Simulation summary

Q: What does r2SCAN give for brittle cleavage along a (111) sheet of Mn solutes occupying Al lattice sites in Al in Fm-3m (3.63 Mn atoms/nm² (1 per 4 primitive surface cells), charge-neutral supercell, cleaved between atomic layers 2.30 Å apart)?
A: The cleavage stress σ at an opening of 2.2 Å (unrelaxed) is 2.50 GPa.

Q: What does r2SCAN give for cleavage along the (111) plane of CoSi<sub>2</sub> (cobalt silicide) in Fm-3m (fluorite structure, cleaved between atomic layers 1.53 Å apart, both surfaces Si-terminated)?
A: The cleavage stress σ at an opening of 0.15 Å (unrelaxed) is 20.1 GPa, the cleavage stress σ at an opening of 0.3 Å (unrelaxed) is 29.0 GPa, the cleavage stress σ at an opening of 0.45 Å (unrelaxed) is 31.5 GPa, the cleavage stress σ at an opening of 0.6 Å (unrelaxed) is 30.0 GPa, the cleavage stress σ at an opening of 0.8 Å (unrelaxed) is 25.1 GPa and the cleavage stress σ at an opening of 1.05 Å (unrelaxed) is 18.1 GPa.

Task: estimate the r2SCAN result for brittle cleavage along a (110) sheet of Ge solutes occupying Si lattice sites in Si in Fd-3m (1.19 Ge atoms/nm² (1 per 4 primitive surface cells), charge-neutral supercell, cleaved between atomic layers 1.92 Å apart).
Answer: cleavage stress σ at an opening of 0.25 Å (unrelaxed) 17.0 GPa, cleavage stress σ at an opening of 0.45 Å (unrelaxed) 23.1 GPa, cleavage stress σ at an opening of 0.65 Å (unrelaxed) 25.3 GPa, cleavage stress σ at an opening of 0.72 Å (unrelaxed) 25.4 GPa, cleavage stress σ at an opening of 0.9 Å (unrelaxed) 24.8 GPa and cleavage stress σ at an opening of 1.4 Å (unrelaxed) 18.0 GPa

Q: What does r2SCAN give for cleavage along the (110) plane of NaCl (sodium chloride) in Fm-3m (sodium and chlorine in the top layer of each fracture surface, split between planes spaced 1.98 Å apart)?
A: The cleavage stress σ at an opening of 0.15 Å (unrelaxed) is 2.44 GPa, the cleavage stress σ at an opening of 0.3 Å (unrelaxed) is 3.76 GPa, the cleavage stress σ at an opening of 0.45 Å (unrelaxed) is 4.78 GPa, the cleavage stress σ at an opening of 0.54 Å (unrelaxed) is 4.77 GPa, the cleavage stress σ at an opening of 0.6 Å (unrelaxed) is 4.89 GPa and the cleavage stress σ at an opening of 0.8 Å (unrelaxed) is 4.64 GPa.

Q: What does r2SCAN give for cleavage on the (111) plane of Rh in Fm-3m (cut between atomic planes 2.19 Å apart)?
A: The cleavage stress σ at an opening of 0.15 Å (unrelaxed) is 21.5 GPa, the cleavage stress σ at an opening of 0.3 Å (unrelaxed) is 31.7 GPa, the cleavage stress σ at an opening of 0.45 Å (unrelaxed) is 34.6 GPa, the cleavage stress σ at an opening of 0.6 Å (unrelaxed) is 33.4 GPa, the cleavage stress σ at an opening of 0.8 Å (unrelaxed) is 29.2 GPa and the cleavage stress σ at an opening of 1.05 Å (unrelaxed) is 22.9 GPa.

Task: estimate the r2SCAN result for cleavage on the (111) plane of Ir in Fm-3m (cut between atomic planes 2.22 Å apart).
Answer: cleavage stress σ at an opening of 1.4 Å (unrelaxed) 15.0 GPa, cleavage stress σ at an opening of 1.9 Å (unrelaxed) 6.81 GPa, cleavage stress σ at an opening of 2.6 Å (unrelaxed) 2.21 GPa and cleavage stress σ at an opening of 3.6 Å (unrelaxed) 0.46 GPa

Q: What does r2SCAN give for (111) cleavage through a layer of interstitial H in Cu in Fm-3m (18.09 H atoms/nm² (1 per primitive in-plane cell), charge-neutral supercell, cleaved between atomic layers 2.06 Å apart)?
A: The cleavage stress σ at an opening of 2.2 Å (unrelaxed) is 1.90 GPa.

Q: What does r2SCAN+rVV10 give for cleavage along the (0001) plane of Sb<sub>2</sub>Te<sub>3</sub> in R-3m (tetradymite structure, cut between atomic planes 2.98 Å apart, with Te outermost on both sides)?
A: The cleavage stress σ at an opening of 1.05 Å (unrelaxed) is 1.29 GPa, the cleavage stress σ at an opening of 1.4 Å (unrelaxed) is 1.12 GPa, the cleavage stress σ at an opening of 1.9 Å (unrelaxed) is 0.83 GPa, the cleavage stress σ at an opening of 2.6 Å (unrelaxed) is 0.52 GPa and the cleavage stress σ at an opening of 3.6 Å (unrelaxed) is 0.25 GPa.